Simulation summary

monoclinic hafnium(IV) oxide, V_O–Sn_Hf pair, 3-coordinate O site, mean O–Hf bond length 2.08 Å, spin-only moments 0 μB (charge +2) and 1 μB (charge +1), charge +1 in a higher-lying local minimum; DD-r2SCAN (remark: one charge is never the lowest (negative U); the host also self-traps holes; such values missed their lab check); vertical emission energy for radiative hole capture at charge state +1: 2.16 eV; vertical absorption energy for exciting a valence band electron to the defect at charge +2: 5.43 eV